DFT results

Calculations on zinc-blende SiGe (F-43m) with RPA@r2SCAN yield a total-energy difference E − E(ordered P4322) of -0.571 meV per atom. With DD-RSH-CAM, we obtain for C₅H₅ClIAs (#11) (under an applied pressure of 3 GPa) a calculated band gap of 3.8 eV. Calculations on ordered In₀.₂₅Al₀.₇₅Se (#186) with r2SCAN+D3(BJ) yield an effective mass of electrons of 0.49 m0. With MACE-MPA-0 (machine-learned potential), we obtain for In₇Te (#225) (-0.75% axial strain in the [110] direction) an average volume per atom of 28 Å³ per atom. With GGA-PBEsol, we obtain for BaSrH2Br4 (P1) (P1 order with 67% unlike pairs) a formation enthalpy of -1.7 eV/atom. Calculations on Ni2Au (P-3m1) with LDA yield a net spin moment of 0.4 μ_B/atom. Calculations on Si₃As₄ (#215) (-3% axial strain in the [111] direction) with PET-MAD-S 1.6 (machine-learned potential) yield a lowest q = 0 optical phonon frequency ν_opt (minus sign if imaginary) of 96.39 1/cm. Calculations on CoPt₂Cu₃ (#47) (biaxial ε∥ = +0.5%, (001) plane) with GGA-PBEsol yield a calculated band gap of 0.0 eV. With HSE, we obtain for C₅FeS₅ (#15) a calculated smallest direct gap of 2.895 eV and an orientationally averaged effective hole mass (harmonic average) of 1.988 m0. Calculations on MnFeAu₄Ga₂ (#123) with r²SCAN yield an electronic density of states near the Fermi level (within about 0.2 eV) of 0.335 states/eV per atom, a DOS spin polarization near EF of -12.38 %, a maximum local spin moment of 4.287 Bohr magnetons and a μ_orb of the most magnetic element of -0.002 Bohr magnetons. Calculations on Mg2Co2Ga3 (C2/m) with SevenNet-l3i5 (machine-learned potential) yield a bulk modulus B0 of 87 GPa. Calculations on Ba3Sc2HfO9 (P-3m1) (+1% biaxial strain in the (0001) plane, other dimensions held) with vdW-DF-cx yield an electronic density of states near the Fermi level (within about 0.4 eV) of 0.803 states/eV per atom, a strain energy of 2.580 meV per atom and an average of the two in-plane principal stresses (tension taken as positive) of 3.012 GPa.